Computed values

Calculations on a freestanding HfO2 membrane with (010) faces and 6 cation layers, derived from the polar oIII polymorph (Pca2_1) (polar axis [001], HF-covered surfaces (2 HF/26 Å² each)) with r2SCAN+rVV10 (remark: not checked against measurements) yield a spacing between cation layers 1 and 2 (counted from the surface, mean of both faces) of 2.321 Å, a spacing between cation layers 2 and 3 (counted from the surface, mean of both faces) of 2.688 Å and a spacing between cation layers 3 and 4 (counted from the surface, mean of both faces) of 2.329 Å. Calculations on a free-standing ZrO2 slab (parent phase: monoclinic P21/c, orientation: (111), cation layers: 5) (O → 2 F substitution, 4 per 49 Å² on each side) with r2SCAN+rVV10 (remark: not checked against measurements) yield a spacing between cation layers 1 and 2 (counted from the surface, mean of both faces) of 2.919 Å and a spacing between cation layers 2 and 3 (counted from the surface, mean of both faces) of 2.839 Å.